Simulation summary

compound, case, theory, remark, result
amorphous InGaZnO4 surface with 6.9 OH groups per square nanometer, "reaction O-H* + InEt3 → O-InEt2* + C2H6 (first ligand exchange), calculated in a cell of 1.16 square nanometers", r2SCAN+rVV10, one patch of a glass that a learned potential made; charges from the smooth valence density, atoms-in-molecules (Bader) charge on the reacting hydrogen in the activated complex 0.44 e; atoms-in-molecules (Bader) charge on the reacting indium in the activated complex 1.32 e; atoms-in-molecules (Bader) charge on the reacting carbon in the activated complex -0.37 e
otherwise H-covered Al0.5Ga0.5N(0001) surface, "reaction CH3* + H* → CH4(g) (recombinative desorption) at two neighbouring top atoms (Ga-CH3 and Ga-H), three-quarter H coverage of the outermost atoms, 1.02 nm² cell", r2SCAN+rVV10, one random arrangement of the alloy; charges from the smooth valence density, atoms-in-molecules (Bader) charge on the reacting hydrogen in the activated complex 0.08 e; atoms-in-molecules (Bader) charge on the reacting carbon in the activated complex -0.46 e
α-cristobalite SiO2(101) with 4.9 single silanols per nm², "reaction O-H* + Al(iBu)3 → O-Al(iBu)2* + isobutane (first ligand exchange), 1.63 nm² cell", r2SCAN+rVV10, charges from the smooth valence density, atoms-in-molecules (Bader) charge on the reacting hydrogen in the activated complex 0.56 e; atoms-in-molecules (Bader) charge on the reacting aluminum in the activated complex 2.31 e; atoms-in-molecules (Bader) charge on the reacting carbon in the activated complex -0.61 e